α-cristobalite SiO2(101) with 4.9 single silanols per nm², N atom (in C9H27N3Sn; bonded to 2 C and Sn) of reacted Sn(iPr)(NMe2)3 (turned into C9H27N3Sn (with H2 from the slab, on O)), coverage 0.61 per nm² by HSE06 ΔSCF on r2SCAN+rVV10 geometries (remark: not checked against measurements; other products may be lower) → core-level N 1s binding-energy shift (relative to N bonded to 2 C and Sn in gaseous Sn(iPr)(NMe2)3) 0.84 eV